Simulation summary

compound	symmetry	system	functional	remark	result
KGaBr<sub>6</sub>	P1, triclinic	-2% [001] uniaxial strain	DFT (r2SCAN)	-	lattice constant a 6.385 Å; lattice constant b 6.697 Å; lattice constant c 7.223 Å; density 3.253 g/cm³; mean distance to the nearest neighbour 2.496 Å; shortest distance from K to its first shell of neighbours 3.428 Å
Cd2Sn2S3Te	Cm	-	SevenNet-0 (machine-learned potential)	-	formation energy -0.42 eV/atom
ZrHfSiGe	Pmmm, orthorhombic	lattice parameters set to ZrTiSiGe values	rev-vdW-DF2	-	density of states within about 0.2 eV of the Fermi level 0.410 states/eV per atom; mean Fermi velocity 4.540 10⁵ m/s
Ti4SnS10	C2/m	-	r2SCAN+D3(BJ)	-	volume 20.0 Å³/atom
CCl<sub>2</sub>Se<sub>4</sub>	Pna2<sub>1</sub>, orthorhombic	-	rVV10	-	volume 25.3 Å³/atom
C18H12N4	P-1	-	HSE06+D3(BJ)	-	mean electron effective mass 1.38 m_e
Sr<sub>3</sub>Mg<sub>2</sub>Ag<sub>2</sub>Bi<sub>4</sub>	P-3m1, trigonal	biaxially strained by +1.2% in the (0001) plane	PET-OMat-S (machine-learned potential)	-	energy relative to the unstrained cell 2.313 meV/atom; mean in-plane stress, positive in tension 0.944 GPa
SrCuH4	I4/mcm	-	DFT (r2SCAN)	-	density of states within about 0.4 eV of the Fermi level 0.321 states/eV per atom
Pb2SnTi3O9	P4/mmm	at 4 GPa	DFT (r2SCAN)	-	lattice constant a 3.907 Å; lattice constant c 11.72 Å; density 7.617 g/cm³; mean distance to the nearest neighbour 2.112 Å; shortest distance from Ti to its first shell of neighbours 1.940 Å; longest distance from Ti to its first shell of neighbours 1.961 Å
CoRu5Sn6	C2/m	+1.2% biaxial strain in the (001) plane	CHGNet 0.3.0 (machine-learned potential)	-	volume 19.6 Å³/atom
TaRu<sub>5</sub>Al<sub>4</sub>	P4/mmm, tetragonal	-	DFT (r2SCAN)	-	lattice constant a 3.045 Å; lattice constant c 14.94 Å; density 9.520 g/cm³; mean distance to the nearest neighbour 2.604 Å
LaIrGaSi	Cmcm, orthorhombic	-	DFT-LDA	-	density of states within about 0.2 eV of the Fermi level 0.662 states/eV per atom
ZrTiO<sub>4</sub>	P-42<sub>1</sub>m, tetragonal	+2% [001] uniaxial strain	DFT-LDA	-	hole mass (harmonic mean over directions) 2.075 m_e; energy relative to the unstrained cell 5.213 meV/atom; uniaxial stress, positive in tension 7.475 GPa
ScAl<sub>3</sub>P<sub>4</sub>S<sub>12</sub>Se<sub>4</sub>	P1, triclinic	-	rVV10	doubtful: it includes the strain energy of another functional's geometry	formation energy -0.66 eV/atom
CsAs<sub>4</sub>N<sub>3</sub>O<sub>6</sub>	P6/mmm, hexagonal	-	r2SCAN+rVV10	-	formation energy -1.07 eV/atom
BeCu<sub>2</sub>SiTeSe<sub>3</sub>	P1, triclinic	-	DFT (r2SCAN)	doubtful: it includes the strain energy of another functional's geometry	formation energy -0.42 eV/atom
Co2Ge3	C2/c	-	DFT (r2SCAN)	-	lattice constant a 10.64 Å; lattice constant b 5.025 Å; lattice constant c 6.583 Å; density 7.625 g/cm³; mean distance to the nearest neighbour 2.290 Å; β of the conventional cell 123.8 °
SrCu<sub>2</sub>O<sub>3</sub>	Cmmm, orthorhombic	uniaxial [001] strain of +3%, laterally clamped	hybrid DFT (HSE06)	-	calculated band gap 0.00 eV
CrB-type ScSi	-	biaxially strained by +3% in the (100) plane	PET-OMAD-S (machine-learned potential)	-	volume 18.3 Å³/atom
TiZrCN	P4mm, tetragonal	-	optB88-vdW	-	density of states within about 0.2 eV of the Fermi level 0.267 states/eV per atom
Mo4IrRhCo2	P4/mmm	-	HSEsol	-	density of states within about 0.2 eV of the Fermi level 0.366 states/eV per atom; shear modulus (Hill average) 163.7 GPa; Young's modulus (Hill average) 420.2 GPa; elastic constant C11 454.9 GPa; elastic constant C12 306.0 GPa; elastic constant C13 205.4 GPa
HfNbSe<sub>2</sub>Te<sub>2</sub>	C2/m, monoclinic	biaxially strained by -0.5% in the (100) plane	PBEsol+DMFT	-	largest lasting moment of a d shell in the paramagnet 0.275 μB; largest instantaneous moment of a d shell 1.756 μB; mass enhancement of the quasiparticles 1.135
Hf<sub>2</sub>SnSiO<sub>8</sub>	P2/m, monoclinic	-	TPSS	doubtful: it includes the strain energy of another functional's geometry	formation energy -2.79 eV/atom
Pb3CdS4	P4/mmm	P4mm order	DFT (PBEsol)	-	volume 24.4 Å³/atom